DFT results

vdW-DF2 predicts that Al6C3TeS2 [#5] (remark: doubtful: the gap is so narrow that the bands may be inverted) has an electron band mass of 0.26 m_e. r²SCAN+D3(BJ) gives BeCdGeSO3 [#1] an electron band mass of 0.30 m_e. TPSS gives ScTlS2 [#166] an electron band mass of 0.78 m_e. r²SCAN predicts that Na2AcBiSe4 [#10] (remark: doubtful) has an electron band mass of 0.29 m_e. r²SCAN+D4 gives Ag2Zn2AlGaSe6 [#1] an electron band mass of 0.13 m_e. vdW-DF3-opt1 predicts that RbK4AuSb2 [R-3m] has an electron band mass of 0.20 m_e. DFT-LDA gives cesium silver bismuth bromide double perovskite (under 1 GPa) an electron band mass of 0.27 m_e. r²SCAN+D4 predicts that AlAsO4 [I41/amd] has an electron band mass of 0.35 m_e.